1. clean (111) surface of iridium, surface Ir atom (bonded to 9 Ir, and to Al of the adsorbate; level with the adsorbate-free surface's top heavy atom) beside the adsorbed product of the step AlHMe2 → AlMe2* + H*, adsorption density 0.98 nm⁻²: r²SCAN on r²SCAN+rVV10 geometries (remark: the product may have lower forms) Bader charge of Ir (ground state) -0.53 e, Bader charge of Ir (with the core hole, counting its charge) -0.63 e